Computed values

Compound & Space group & Theory & Remark & Electron band mass [m₀] \\
\hline
ordered Ba$_{0.2}$Sr$_{0.4}$Ca$_{0.4}$Te & C2/m, No. 12 & r2SCAN & doubtful & 0.37 \\
AuBiF4 & I41/amd & r2SCAN & - & 1.92 \\